r²SCAN + T-matrix gives a C interstitial in zinc-blende boron phosphide (#216) (q = +1, 1 unpaired spin) (remark: not checked against measurements; leaves out scattering by the defect's spin or reorientation) a lowest resonant phonon-scattering frequency (sharp or broad, from the scattering phase shifts) of 6.0 THz.